Calculated properties

* monoclinic gallia, (Cl_O–Ca_Ga) defect complex, charge +1, spin 1/2, on the O site with 3 Ga at a mean 1.91 Å and the Ga site with 6 O at a mean 2.00 Å, about C1 symmetry, nucleus: Ca with 5 O at 2.11 to 2.36 Å and 1 Cl at 2.55 Å, part of the defect, 2.36 Å from the atom with the most spin: HSE06 hybrid DFT (remark: the isotropic part lacks core polarization) principal ⁴³Ca hyperfine value (smallest in size) 1.95 MHz, principal ⁴³Ca hyperfine value (middle in size) 2.52 MHz, principal ⁴³Ca hyperfine value (largest in size) 2.62 MHz